At the r2SCAN+SOC level, tetragonal Ag2Cu2Te4Ti [I-42m, no. 121] shows an effective mass of electrons of 1.10 mₑ.
According to optB88-vdW, cubic Na3S4Sb [P-43m, no. 215] (remark: doubtful) has an effective mass of electrons of 0.52 mₑ.
According to DFT-r2SCAN, tetragonal BMg3N3 [P4/mmm, no. 123] has an effective mass of electrons of 0.30 mₑ.
At the DFT-PBEsol level, rhombohedral NaRhS2 [R-3m, no. 166] shows an effective mass of electrons of 0.27 mₑ.
At the DFT (LDA) level, Sc3AlO6 [P-3m1] shows an effective mass of electrons of 0.77 mₑ.
At the DFT-PBEsol level, monoclinic AgCsH4N2 [Pm, no. 6] shows an effective mass of electrons of 0.46 mₑ.
At the DFT-r2SCAN level, monoclinic Cu6SSe3Tl2 [Cm, no. 8] (remark: doubtful) shows an effective mass of electrons of 0.33 mₑ.
According to DFT-PBEsol, rhombohedral Cs3F6Sb [R3, no. 146] (remark: doubtful: two programs disagree under PBEsol) has an effective mass of electrons of 1.42 mₑ.
At the DFT-r2SCAN level, rhombohedral Ba2BiLaO6 [R-3, no. 148] shows an effective mass of electrons of 0.53 mₑ.
According to DFT (LDA), orthorhombic Al3AsP2 [Imm2, no. 44] (remark: doubtful) has an effective mass of electrons of 0.31 mₑ.
According to DFT-r2SCAN, tetragonal As2HgLi2Mg [P-4m2, no. 115] has an effective mass of electrons of 0.07 mₑ.
At the rVV10 level, orthorhombic GeS3SeZr [Cmc21, no. 36] shows an effective mass of electrons of 0.56 mₑ.
At the optPBE-vdW level, rhombohedral AsBi3Se3Te3 [R3m, no. 160] shows an effective mass of electrons of 0.10 mₑ.
According to DFT-r2SCAN, monoclinic CrO4Zn [P2/c, no. 13] has an effective mass of electrons of 1.11 mₑ.
At the DFT-HSE06 level, LiCaYF6 [P3] shows an effective mass of electrons of 0.65 mₑ.
According to SOGGA11, monoclinic Au5BiF8 [C2/m, no. 12] has an effective mass of electrons of 0.49 mₑ.